{"compound": "Pd at the Σ19 (116)[1-10] symmetric tilt grain boundary in bcc Mo", "system": "one solute atom per 0.61 nm²", "method": "RPBE", "remark": "only its sign in r2SCAN was checked against measurements", "free-surface minus interface segregation energy per solute atom (Rice-Wang, negative = embrittling), with the most stable site on either fracture surface [eV]": -0.85}
{"compound": "β-Si3N4(0001) with 6.0 NH2 and 6.0 NH per nm²", "system": "reaction N-GaMe2* + NH3 + NH3 → N-GaMe(NH2)* + CH4 + NH3 (co-reactant's ligand exchange; following N-H* + GaMe3 → N-GaMe2* + CH4; the grafted Ga is bonded to one N and one NH2 of the surface), 1.50 nm² cell", "method": "transition-state theory on HSE06-D3(BJ)//r2SCAN+rVV10", "remark": "r2SCAN+rVV10 missed its lab check on barriers", "lg(k/s⁻¹) for passage over the barrier from the adsorbed state at 100 °C": -11.6, "lg(k/s⁻¹) for passage over the barrier from the adsorbed state at 200 °C": -6.9, "lg(k/s⁻¹) for passage over the barrier from the adsorbed state at 300 °C": -3.8, "lg(k/s⁻¹) for passage over the barrier from the adsorbed state at 400 °C": -1.6}
{"compound": "fluorinated anatase TiO2(101) with terminal F at 5.2 per nm² and bridging F at 5.2 per nm²", "system": "etch step *TiF + HCl(g) → *TiF-Cl + H (on 1 O), where Cl is shared with Ti (HCl splitting its H-Cl bond), at a site with one Ti that starts bonded to O at 1.86, O at 1.93, O at 1.93, O at 1.96, O at 2.00 and F at 1.98 Å, 1.16 nm² cell", "method": "r2SCAN+rVV10", "highest occupied level of the slab relative to the vacuum level before reaction [eV]": -9.69, "position of the slab's lowest empty level prior to reaction, with the vacuum level set to zero [eV]": -6.76, "change Δp in the outward component of the cell's electric dipole moment from the starting surface to the activated complex [e Å]": -0.05}
{"compound": "gas-phase dissociative electron attachment e⁻ + CrO2(OH)(OtBu) → CrO2(OH) + OtBu⁻", "method": "B2GP-PLYP-D3(BJ)//ωB97X-D3(BJ)", "remark": "not checked against measurements; the double hybrid and the other functionals disagree; spin-contaminated", "thermochemical threshold Eth(0 K) [eV]": 4.31}
{"compound": "shorted metal-ferroelectric-metal structure of Pca2_1 Hf0.5Zr0.5O2(001) with N-terminated TiN(111) as top and bottom electrodes", "system": "8 cation planes thick, ordered alloy, rock-salt TiN strained to fit the film, abrupt single-domain model, polarization counted from cubic fluorite, with 1/2 H added for each outermost cation at its top interface, at the top electrode", "method": "TASK on r2SCAN+rVV10 geometries", "remark": "the same calculation in r2SCAN+rVV10 missed its lab check; an electrode reconstructed; includes any change in the interface's bonding", "ΔΦB for electrons (P away from electrode − P toward electrode) [eV]": -1.99}
{"compound": "BAs (F-43m) at 3.12% Ge occupancy of the B site (1.1×10²¹ Ge atoms per cm³)", "system": "neutral dopants arranged periodically, fixed undoped r2SCAN cell, without spin-orbit interaction", "method": "LAK on r2SCAN geometries", "remark": "the same calculation in HSE06 missed its lab check", "theoretical bandgap shift upon doping, measured between the host-like band edges [eV]": -0.086}
{"compound": "4H-silicon carbide", "system": "Pt interstitial defect, 4H polytype, charge +1, spin 1/2, about C1 symmetry, nucleus: Pt with 3 C at 1.93 to 2.18 Å and 4 Si at 2.14 to 2.53 Å, part of the defect, 1.93 Å from the atom with the most spin", "method": "hybrid DFT (HSE06)", "remark": "transition-metal guests' couplings missed their lab check; the orbital term is left out, and may be large", "anisotropic ¹⁹⁵Pt hyperfine coupling constant b (A∥ = a + 2b) [MHz]": -90.3}
{"compound": "180° DW parallel to (10-10) in R3c LiNbO3", "system": "X wall, +3% biaxial strain in the (0001) plane", "method": "r2SCAN+rVV10", "remark": "not checked against measurements; the cell's two walls differ", "zero-barrier field for rigid domain-wall motion at 0 K [MV/cm]": 2.0}
{"compound": "encounter complex of Ru(CH2CHCH2)2 and HCl en route to the oxidative-addition product RuH(CH2CHCH2)2Cl in the gas phase", "system": "singlet spin state", "method": "PBE0-D3(BJ)//ωB97X-D3(BJ)", "remark": "not checked against measurements", "H_rel (298 K, separated reactants as zero) [kJ mol⁻¹]": -40.7}
{"compound": "β-Ga2O3(010) fluorinated to 2.9 terminal F and 8.7 bridging F per nm²", "system": "etch step *GaF3 + HCl(g) → *GaF3-Cl + H (on 1 O), where Cl is shared with Ga (HCl splitting its H-Cl bond), simulation cell of 1.37 nm²", "method": "RPBE//r2SCAN+rVV10", "remark": "not checked against measurements; the surface is metastable, as it has a lower form", "Ea (from the adsorbed state) [eV]": 1.41, "transition state energy ETS referenced to the free reactants [eV]": 1.39}
{"compound": "bixbyite scandium oxide", "system": "vanadium replacing Sc, 24d site, 6 oxygen neighbours, average distance 2.12 Å, growth conditions that minimize the formation energy, with vanadium at -0.57 eV and scandium at -3.55 eV relative to the pure elements", "method": "r2SCAN with HSE06 band edges", "remark": "not checked against measurements", "E_f(q = +2, EF = E_VBM) [eV]": -4.67, "E_f(q = +1, EF = E_VBM) [eV]": -2.56, "E_f(q = 0, EF = E_VBM) [eV]": 0.26, "E_f(q = -1, EF = E_VBM) [eV]": 4.68, "formation energy (EF = Eg/2) [eV]": 0.26}
{"compound": "bixbyite indium oxide", "system": "Er replacing In, 1 × 10²⁰ cm⁻³ defects in the +2 charge state on C2 indium sites, excluding phonon scattering by free carriers", "method": "HSE06 (partly with r2SCAN force constants) + T-matrix and Boltzmann transport", "remark": "the same calculation in r2SCAN missed its lab check on dopants that give free carriers; the defect's scattering is probably a little low", "LTC at 300 K with a 20 nm boundary MFP [W m-1 K-1]": 3.29, "LTC at 300 K with a 100 nm boundary MFP [W m-1 K-1]": 5.19, "LTC at 300 K with a 1000 nm boundary MFP [W m-1 K-1]": 8.53}
{"compound": "Al in place of Hf at the 180° domain wall on (010) in polar orthorhombic (Pca21) HfO2", "system": "with the tetragonal pattern kept and the polar layers in register, at -2% biaxial strain across the polar axis, charge -1, defect at (0, 0, 0) of the non-polar parent's cell, one defect per 52 Å² of wall, wall moving with oxygen staying in its cation tetrahedron", "method": "HSE06 on r2SCAN+rVV10 geometries", "remark": "not checked against measurements; the wall slides freely from some places; a well on the path isn't counted; uncorrected for its images' field, which can attract the wall", "highest overall energy barrier for domain-wall motion past the defect in the easier direction [eV]": 0.403, "Ea for domain-wall motion past the defect (overall, hard direction) [eV]": 0.403}
{"compound": "amorphous Si4O5N2", "system": "reaction Si-N + HCl → Si-Cl + H-N of one molecule with one Si-N bond, at one 1.71 Å bond picked as typical, with the attacked Si bonded to 1 O and 3 N, and the leaving N to 3 Si at angles of 113° and 119° to the bond", "method": "r2SCAN+rVV10", "remark": "this method missed its lab check on reaction energies; a learned potential made the glass; the attacked bond doesn't fully break", "reaction Gibbs energy at 25 °C and 1 bar partial pressure of each gas [eV]": 1.74, "reaction Gibbs energy at 400 °C and 1 bar partial pressure of each gas [eV]": 2.34, "reaction Gibbs energy at 900 °C and 1 bar partial pressure of each gas [eV]": 3.12}
{"compound": "bilayer of GaSe-type Ga2SSe (Se-Ga-Ga-S from the bottom) on HfS2 in AbC AbbA stacking", "system": "site order bottom to top, uppercase = anion, coherently strained layers", "method": "optB86b-vdW", "remark": "not checked against measurements; sensitive to the choice of valence shells", "d_int (distance between the layers' facing atomic planes) [Å]": 3.079}
{"compound": "InAs(110) clean surface", "system": "reaction H2S → SH* + H* (dissociative adsorption), A = 1.57 nm² per surface cell", "method": "r2SCAN+rVV10", "H-As bond length of the newly formed bond in the product [Å]": 1.52, "S-In bond length of the newly formed bond in the product [Å]": 2.61}